{"compound": "Cu₂MgSiSe₄(1 0 0)", "space_group": "#121", "system": "8.5 Å slab", "method": "PBEsol", "remark": "doubtful: the cells may differ in a second way, such as a distortion that only some of them made, so their differences needn't come from the stated change", "ionization potential (IP) [eV]": 5.42}
{"compound": "PbSrSe₂(112̄0)", "space_group": "#166", "system": "8.7 Å slab", "method": "HSE06", "ionization potential (IP) [eV]": 4.77}
{"compound": "H3OBr", "system": "neutral O vacancy in a sheet, 35-atom cell", "method": "HISS", "remark": "doubtful", "ionization potential (IP) [eV]": 8.50}
{"compound": "Cs2RbScF6", "space_group": "Fm-3m", "system": "(110) surface, 9.9 Å film", "method": "LDA", "ionization potential (IP) [eV]": 7.17}
{"compound": "NaGaO2", "space_group": "Pna21", "system": "(010) surface, 7.2 Å film", "method": "PBEsol+D3", "ionization potential (IP) [eV]": 5.66}
{"compound": "Sn₂HfS₆", "space_group": "#162", "system": "atomically thin sheet, 3-layer stack", "method": "LDA", "ionization potential (IP) [eV]": 6.94}
{"compound": "Ag₂KSbSe₄(1 0 0)", "space_group": "#121", "system": "10.5 Å slab", "method": "r²SCAN", "ionization potential (IP) [eV]": 5.08}
{"compound": "AlGaIn₂Se₆(0 0 1)", "space_group": "#15", "system": "5.3 Å slab", "method": "PBEsol", "ionization potential (IP) [eV]": 5.51}
{"compound": "AlCuSeTe(0 1 0)", "space_group": "#9", "system": "16.3 Å slab", "method": "WC", "ionization potential (IP) [eV]": 5.01}
{"compound": "RbI₃(0 0 1)", "space_group": "#62", "system": "14.7 Å slab", "method": "mBEEF", "ionization potential (IP) [eV]": 6.64}
{"compound": "HgPF6Br", "space_group": "P1", "system": "sheet, 2 layers", "method": "r2SCAN+D3(BJ)", "remark": "doubtful", "ionization potential (IP) [eV]": 10.21}
{"compound": "SrTa2O6", "space_group": "C2/m", "system": "(010) surface, 7.7 Å film", "method": "HSE06", "ionization potential (IP) [eV]": 7.41}
{"compound": "HfPbO₃(1 1 0)", "space_group": "#12", "system": "7.5 Å slab", "method": "PBEsol", "ionization potential (IP) [eV]": 5.23}
{"compound": "Ba4SbI5", "space_group": "C2/m", "system": "(100) surface, 10.1 Å film", "method": "LDA", "ionization potential (IP) [eV]": 4.34}
{"compound": "CdLiBO₃(0 0 1)", "space_group": "#2", "system": "5.5 Å slab", "method": "BEEF-vdW", "ionization potential (IP) [eV]": 6.14}
{"compound": "MgGeO₃", "space_group": "#11", "system": "atomically thin sheet, 2-layer stack", "method": "LDA", "ionization potential (IP) [eV]": 8.22}
{"compound": "Cs2PbSn2Te4", "space_group": "C2/m", "system": "(010) surface, 8.8 Å film", "method": "optPBE-vdW", "ionization potential (IP) [eV]": 4.62}
{"compound": "In2AlN3", "space_group": "I-4m2", "system": "(100) surface, 10.1 Å film", "method": "HSE12", "ionization potential (IP) [eV]": 6.04}
{"compound": "NdBr₃", "space_group": "#63", "system": "atomically thin sheet, 1L nanosheet", "method": "mTASK", "ionization potential (IP) [eV]": 7.30}
{"compound": "CaMgGe", "space_group": "Pnma", "system": "(001) surface, 8.3 Å film", "method": "r²SCAN", "ionization potential (IP) [eV]": 2.62}
{"compound": "Zn3SeTe2", "space_group": "Cc", "system": "(010) surface, 12.6 Å film", "method": "HSE06", "ionization potential (IP) [eV]": 5.81}
{"compound": "HgCsFCl₂(0 1 0)", "space_group": "#11", "system": "9.0 Å slab", "method": "sX-LDA", "remark": "doubtful: the cells may differ in a second way, such as a distortion that only some of them made, so their differences needn't come from the stated change", "ionization potential (IP) [eV]": 7.20}
{"compound": "NaH₃O₂", "space_group": "#61", "system": "atomically thin sheet, 1L nanosheet", "method": "HSE06+D3", "ionization potential (IP) [eV]": 6.80}
{"compound": "SnZrS₄", "space_group": "#31", "system": "atomically thin sheet, 2-layer stack", "method": "r2SCAN+rVV10", "ionization potential (IP) [eV]": 6.89}
{"compound": "SrTe2", "space_group": "I4/mcm", "system": "(100) surface, 6.9 Å film", "method": "PBEsol", "ionization potential (IP) [eV]": 5.14}
{"compound": "MnTeMoO6", "space_group": "P21212", "system": "sheet, 1 layer", "method": "rVV10", "remark": "not the ground state", "ionization potential (IP) [eV]": 6.02}
{"compound": "CoAuF₆", "system": "Ni atom occupying a Co lattice site (Ni_Co) in a sheet, 1/4 substitution", "method": "BEEF-vdW", "ionization potential (IP) [eV]": 8.43}
{"compound": "OsCs₂Cl₅Br(1 0 0)", "space_group": "#107", "system": "10.9 Å slab", "method": "HSE06", "ionization potential (IP) [eV]": 6.23}
{"compound": "AlIn₂P₃(1 1 0)", "space_group": "#36", "system": "8.0 Å slab", "method": "PBEsol", "ionization potential (IP) [eV]": 5.54}
{"compound": "ordered Cd₀.₈Zn₀.₂S(112̄0)", "space_group": "#160", "system": "8.1 Å slab", "method": "mBEEF", "ionization potential (IP) [eV]": 6.47}
{"compound": "BaN₃Cl(0 1 0)", "space_group": "#11", "system": "4.4 Å slab", "method": "HISS", "ionization potential (IP) [eV]": 7.70}
{"compound": "ordered In₀.₅Ga₀.₅Se", "space_group": "#156", "system": "atomically thin sheet, 1L nanosheet", "method": "LDA", "remark": "doubtful", "ionization potential (IP) [eV]": 6.01}